TPSS run on Sn2GeGa5 [P3m1, no. 156] finished: D(E) averaged from about 0.2 eV below to about 0.2 eV above EF = 0.431 states/eV per atom
PBEsol run on Fe4Co5Ni [P4/mmm, no. 123] finished: D(E) averaged from about 0.2 eV below to about 0.2 eV above EF = 0.880 states/eV per atom, spin polarization P close to the Fermi level = -65.45 %, maximum local spin moment = 2.677 Bohr magnetons
RPBE run on Pb2HfRuO6 [P4mm], at 10 GPa finished: D(E) averaged from about 0.2 eV below to about 0.2 eV above EF = 0.346 states/eV per atom, spin polarization P close to the Fermi level = -16.51 %, maximum local spin moment = 1.004 Bohr magnetons
PBEsol run on CoNi2Si6 [Immm, no. 71], at 5 GPa finished: D(E) averaged from about 0.2 eV below to about 0.2 eV above EF = 0.132 states/eV per atom
LDA run on HfNbO4 [P-4m2, no. 115], on the lattice of HfTiO4 finished: D(E) averaged from about 0.2 eV below to about 0.2 eV above EF = 0.677 states/eV per atom
PBE run on CrZnTe2 [R-3m, no. 166] (remark: not the ground state) finished: D(E) averaged from about 0.2 eV below to about 0.2 eV above EF = 0.438 states/eV per atom, mean Fermi velocity ⟨vF⟩ = 4.385 10⁵ m/s, spin polarization P close to the Fermi level = 12.06 %, maximum local spin moment = 3.003 Bohr magnetons
PBE run on SnSi3CGe3 [Amm2, no. 38], -1% uniaxial strain along [010] finished: D(E) averaged from about 0.2 eV below to about 0.2 eV above EF = 0.252 states/eV per atom, strain energy = 0.448 meV atom⁻¹, uniaxial stress (tension positive) = -0.858 GPa
r²SCAN run on hexagonal close-packed Os, +3% biaxial strain in the (11-20) plane finished: D(E) averaged from about 0.2 eV below to about 0.2 eV above EF = 0.630 states/eV per atom, mean Fermi velocity ⟨vF⟩ = 7.650 10⁵ m/s, strain energy = 68.84 meV atom⁻¹, direction-averaged in-plane stress σip (positive for tension) = 24.74 GPa